compound & symmetry & system & theory & mean Fermi velocity [×10⁵ m/s] \\
\hline
YNi$_4$Si & Cmmm & r2SCAN-optimized geometry with lattice parameters c < a < b & HSE & 6.05 \\